## ordered Mg0.75Zn0.25O [Pm-3m], -1.2% strain applied along the [111] axis
GLLB-SC results
calculated minimum direct band gap: 5.282 eV